First-principles data

We ran DFT (r2SCAN) on 2H-SiC (starting from the wurtzite structure) (remark: doubtful: it includes the strain energy of another functional's geometry) and found that its enthalpy of formation is -0.4 eV per atom. In the lab, SiC (3C, F-43m) shows a formation enthalpy of -62.7 kJ/mol (298 K).